Simulation summary

r2SCAN molecular dynamics predicts that one impact of a neutral 15 eV Ar atom on fluorinated m-HfO2(-111) (18.3 F/nm²) (incident along the normal, aimed at a point 0.1 Å from the middle of the widest gap between the top atoms, on a line that passes 1.73 Å from F 1.0 Å above the top and 1.85 Å from F 0.3 Å above the top, slab at 0 K) (remark: not checked against measurements; the total energy wasn't well conserved; one trajectory, not a mean) has a kinetic energy of the reflected Ar of 5.23 eV and a share of its energy that the reflected Ar keeps of 34.9 %.

r2SCAN molecular dynamics predicts that one impact of a neutral 14 eV Ar atom on (0001)-oriented graphite (incident at 45° from the normal, on a line that passes 2.00 Å from C at the top and 1.01 Å from C at the top, slab at 0 K) (remark: not checked against measurements; one trajectory, not a mean) has a kinetic energy of the reflected Ar of 6.29 eV, a share of its energy that the reflected Ar keeps of 44.9 %, an exit angle of the reflected Ar (from the normal) of 58 degrees and a scattering angle of the reflected Ar (from its incident direction) of 77 degrees.

r2SCAN molecular dynamics gives one impact of a neutral 25 eV Ar atom on Si(100)-(2×1):Cl with one Cl per dimer Si atom (incident along the normal, on a line that passes 0.51 Å from Cl 1.9 Å above the top and 0.27 Å from Si at the top, slab at 0 K) (remark: not checked against measurements; one trajectory, not a mean) a kinetic energy of the reflected Ar of 0.24 eV, a share of its energy that the reflected Ar keeps of 1.0 %, an exit angle of the reflected Ar (from the normal) of 16 degrees and a scattering angle of the reflected Ar (from its incident direction) of 164 degrees.

PBEsol molecular dynamics predicts that one impact of a neutral 15 eV Ar atom on bare Cu(111) (incident along the normal, aimed at a point 0.1 Å from the highest Cu atom, on a line that passes 0.10 Å from Cu at the top and 1.36 Å from Cu 2.1 Å below the top, slab at 0 K) (remark: not checked against measurements; one trajectory, not a mean) has a kinetic energy of the reflected Ar of 2.32 eV and a share of its energy that the reflected Ar keeps of 15.5 %.